DFT results

pristine β-Si3N4(10-10), surface N atom (bonded to 2 Si, and to W of the adsorbate; level with the adsorbate-free surface's top heavy atom; one of 2 alike) beside reacted WF6 (split into F4W (on N) and 2 × F (on Si)), coverage 0.76 per nm² / r2SCAN+rVV10 (remark: other products may be lower) / minimum N–Si bond length: 1.71 Å / distance from N to its farthest bonded Si neighbor: 1.72 Å / N–W(ads) bond length: 2.01 Å